* Ba2FeF6 in Cmce: r2SCAN+U shear modulus 21.1 GPa, Young's modulus 56.5 GPa, Poisson ratio 0.34, density 4.55 g/cm³, hydrostatic bulk modulus 58.9 GPa, universal anisotropy index 0.18
* Ti8Ta2Nb in C2/m: r²SCAN states at Fermi level with spin-orbit coupling 1.27 per eV per atom, cohesive energy with spin-orbit coupling 5.24 eV/atom